Calculated properties

Formula & Space group & Case & Theory & Remark & Energy of formation [eV/atom] & observed \\
\hline
ordered Hf$_{0.75}$Zr$_{0.25}$Se$_{1.5}$Te$_{0.5}$ & Cm & freestanding sheet, 1-layer-thick film & r2SCAN+D3(BJ) & - & -1.33 & - \\
uranium borocarbide & Cmcm & - & r2SCAN meta-GGA & - & -0.53 & - \\
NbGe & P2$_1$3 & - & r2SCAN meta-GGA & - & -0.39 & - \\
Mg2IrSi2 & P4/mbm & - & WC & doubtful: it includes the strain energy of another functional's geometry & -0.49 & - \\
Fe3CoNi12 & Amm2 & - & HSE06 hybrid DFT & doubtful: it includes the strain energy of another functional's geometry & -0.19 & - \\
YIrSn & Pnma & - & DFT-LDA & doubtful: it includes the strain energy of another functional's geometry & -0.82 & - \\
BaPd4Ge4 & I4/m & - & MS-PBEl & doubtful: it includes the strain energy of another functional's geometry & -0.59 & - \\
NaAlPb$_2$O$_6$ & R3 & - & DFT-LDA & - & -1.84 & - \\
La$_2$PtSi$_2$ & C2/m & - & HSE06 hybrid DFT & doubtful: it includes the strain energy of another functional's geometry & -1.09 & - \\
Cr$_2$Pd$_5$Pt & I4/mmm & - & DFT-LDA & not the ground state & -0.05 & - \\
Sc5Bi4Se & I4/mmm & - & HSE06 hybrid DFT & doubtful: it includes the strain energy of another functional's geometry & -1.02 & - \\
ZnSiO3 & R3m & - & vdW-DF2 & - & -2.09 & ZnSiO3 (phase not stated): formation enthalpy = -1260 kJ/mol (298 K) \\
BaPbSrCaTe$_4$ & P2/m & - & TM & - & -1.40 & - \\
W$_2$TiSiC$_4$ & P3m1 & - & r2SCAN+SOC & doubtful: it includes the strain energy of another functional's geometry & 0.13 & - \\
VRe$_2$O$_8$ & P-3m1 & - & r2SCAN meta-GGA & doubtful: it includes the strain energy of another functional's geometry & -1.86 & - \\
ordered YSn$_{1.5}$Si$_{0.5}$ & C222$_1$ & - & PET-OMAD-S (machine-learned potential) & - & -0.43 & - \\
Ti$_2$NbCN$_2$ & I4/mmm & - & r2SCAN+D3(BJ)-ATM & - & -1.52 & - \\
Sc6SiS5 & C2/m & - & PET-OMAD-S (machine-learned potential) & - & -1.84 & - \\
ordered Ta$_{1.5}$Nb$_{1.5}$B$_4$ & P-1 & - & r2SCAN+rVV10 & doubtful: it includes the strain energy of another functional's geometry & -0.85 & - \\
Na3Ba3PBi2 & P-62m & - & r2SCAN meta-GGA & - & -0.94 & - \\
ordered Sc$_2$AgZn$_{0.25}$Cd$_{0.75}$ & Fmm2 & - & DFT (PBEsol) & - & -0.31 & - \\
Ca2InGaPN & Imm2 & - & MACE-MPA-0 (machine-learned potential) & - & -0.60 & - \\
TiTa$_2$Si$_4$Ge$_2$ & P1 & - & DFT (PBEsol) & - & -0.53 & - \\
Zr8C5N3 & R-3m & - & r2SCAN meta-GGA & - & -1.45 & - \\